Calculated properties

Crystal	System	Method	Remark	net areal density of Hf atoms added per cycle at 100 °C [atoms/nm²]	net areal density of Si atoms added per cycle at 100 °C [atoms/nm²]	net areal density of Hf atoms added per cycle at 200 °C [atoms/nm²]	net areal density of Si atoms added per cycle at 200 °C [atoms/nm²]
thermal ALD of HfSi on Si-terminated HfSi(210) (axes b < c < a) from HfCpCl3, then SiH3N(CH3)2	doses: 10 Pa for 2 s then 100 Pa for 10 s, with 5 s purges	a mean-field microkinetic model on RPBE//rev-vdW-DF2 (worse than guessing on published processes)	this model missed its lab check; the model has no sink for the precursor's carbon, so any that stays limits growth; no growth of HfSi; that may be false, as this functional puts deposition too far uphill	0.00	0.00	0.00	0.00